Simulation summary

- amorphous oxide with a metal composition of In:Ga:Zn = 1:3:2, O atom (bonded to 1 In, 1 Ga and 1 Zn; 3.31 Å from the defect) at interstitial H (charge -1; as a hydroxyl; nearest metals Ga at 2.4 Å, Zn at 2.5 Å, Zn at 2.5 Å, Zn at 2.7 Å and Ga at 2.7 Å): r2SCAN meta-GGA (remark: not checked against measurements; a learned potential made the glass; metals trap two of the electrons, and in HSE06 such forms are almost never as stable as charge +1; includes a lasting rearrangement of the glass; without the cell's charged background, about 0.2 eV higher per unit of positive charge; with the core hole its sign may differ) O 1s binding energy shift in the initial-state approximation, relative to the O mean in the pristine film -0.35 eV, O 1s binding energy shift in the initial-state approximation, relative to the same atom without the defect -0.24 eV
- a-InGaZnO4 at a low density of 5.24 g/cm³, O atom (bonded to 2 In and 2 Zn; 3.84 Å from the defect) at interstitial H (charge +1; as a hydroxyl; nearest metals In at 2.6 Å, In at 2.6 Å, In at 2.9 Å, Ga at 3.1 Å and In at 3.1 Å): r2SCAN meta-GGA (remark: not checked against measurements; a learned potential made the glass; without the cell's charged background, about 0.2 eV higher per unit of positive charge; with the core hole its sign may differ) O 1s binding energy shift in the initial-state approximation, relative to the O mean in the pristine film -0.25 eV, O 1s binding energy shift in the initial-state approximation, relative to the same atom without the defect -0.01 eV
- amorphous In-Ga-Zn oxide (In:Ga:Zn = 2:2:1), O atom (neighbours In at 2.08 Å (which has 5 O), In at 2.08 Å (6 O), In at 2.11 Å (5 O); 2.6 Å from the defect) at interstitial H (charge -1; as H on metal; nearest metals In at 1.9 Å, In at 2.0 Å, Ga at 2.6 Å, Ga at 3.1 Å and In at 3.1 Å): r2SCAN meta-GGA (remark: not checked against measurements; a learned potential made the glass; usually not the lowest form at this charge; without the cell's charged background, about 0.2 eV higher per unit of positive charge; with the core hole its sign may differ) O 1s binding energy shift in the initial-state approximation, relative to the O mean in the pristine film -0.34 eV, O 1s binding energy shift in the initial-state approximation, relative to the same atom without the defect -0.48 eV
- amorphous oxide with a metal composition of In:Ga:Zn = 2:1:1, O atom (bonded to 2 In, 1 Ga and 1 Zn; 2.91 Å from the defect) at interstitial H (charge -1; as H on metal; nearest metals In at 1.8 Å, Zn at 2.0 Å, In at 2.8 Å, In at 2.9 Å and Ga at 2.9 Å): r2SCAN meta-GGA (remark: not checked against measurements; a learned potential made the glass; usually not the lowest form at this charge; without the cell's charged background, about 0.2 eV higher per unit of positive charge; with the core hole its sign may differ) O 1s binding energy shift in the initial-state approximation, relative to the O mean in the pristine film -0.24 eV, O 1s binding energy shift in the initial-state approximation, relative to the same atom without the defect -0.33 eV
- amorphous oxide with a metal composition of In:Ga:Zn = 1:1:2, O atom (bonded to 2 In, 1 Ga and 1 Zn; 3.69 Å from the defect) at an O vacancy holding two H (charge +2; as one H on metal and a hydroxyl; the missing O was bonded to 3 In and 1 Zn; nearest metals Zn at 1.9 Å, In at 2.0 Å, In at 2.3 Å, In at 2.9 Å and Zn at 3.7 Å): r2SCAN meta-GGA (remark: not checked against measurements; a learned potential made the glass; without the cell's charged background, about 0.2 eV higher per unit of positive charge; with the core hole its sign may differ) O 1s binding energy shift in the initial-state approximation, relative to the O mean in the pristine film 0.09 eV, O 1s binding energy shift in the initial-state approximation, relative to the same atom without the defect 0.01 eV
- amorphous oxide with a metal composition of In:Ga:Zn = 5:1:6, O atom (of a hydroxyl; neighbours Zn at 2.07 Å (which has 4 O), Zn at 2.11 Å (4 O), In at 2.23 Å (5 O); H at 0.992 Å; 0.99 Å from the defect) at interstitial H (charge -1; as a hydroxyl; nearest metals Zn at 2.1 Å, In at 2.4 Å, Zn at 2.5 Å, Zn at 2.6 Å and Zn at 2.9 Å): r2SCAN meta-GGA (remark: not checked against measurements; a learned potential made the glass; the structure isn't a minimum in HSE06; it may ionize in a larger cell; metals trap two of the electrons, and in HSE06 such forms are almost never as stable as charge +1; includes a lasting rearrangement of the glass; without the cell's charged background, about 0.2 eV higher per unit of positive charge; with the core hole its sign may differ) O 1s binding energy shift in the initial-state approximation, relative to the O mean in the pristine film 1.25 eV, O 1s binding energy shift in the initial-state approximation, relative to the same atom without the defect 1.41 eV